Crystal & Case & Method & Remark & Result \\
\hline
substitutional As atom in the topmost atomic layer of the stepped Mo(321) surface & - & r²SCAN+rVV10 on rescaled rev-vdW-DF2 geometries & the same calculation in rev-vdW-DF2 missed its lab check on pure metals & substitutional impurity formation energy (μ_As set by gaseous AsH3 minus 3/2 H2, μ_Mo by bulk solid Mo) -3.40 eV; E_seg (vs. equivalent site 4.0 Å deep, negative when this site is preferred) -3.25 eV \\
Rh-substituted tetragonal MoSi2(112) (Si-terminated, one Si → Rh, site depth 0.5 Å) & - & BEEF-vdW on rescaled rev-vdW-DF2 geometries & the same calculation in rev-vdW-DF2 missed its lab check on pure metals; metastable, as a structure with a displaced host atom lies lower & E_f(Rh_Si) with respect to solid Rh and Si 0.01 eV; E_seg (vs. equivalent site 4.4 Å deep, negative when this site is preferred) -2.36 eV \\
substitutional B at a lattice site 0.8 Å below the stepped Ru(10-15) surface & - & RPBE on rescaled rev-vdW-DF2 geometries & the same calculation in rev-vdW-DF2 missed its lab check on pure metals & substitutional impurity formation energy (μ_B set by gaseous BH3 minus 3/2 H2, μ_Ru by bulk solid Ru) -0.21 eV; E_seg (vs. equivalent site 3.9 Å deep, negative when this site is preferred) -1.27 eV \\
boron replacing one host atom in the outermost plane of the niobium (110) surface & B relaxes off the site & r²SCAN+rVV10 on rescaled rev-vdW-DF2 geometries & the same calculation in rev-vdW-DF2 missed its lab check on pure metals & substitutional impurity formation energy (μ_B set by gaseous BH3 minus 3/2 H2, μ_Nb by bulk solid Nb) -0.54 eV; E_seg (vs. equivalent site 4.6 Å deep, negative when this site is preferred) -0.73 eV \\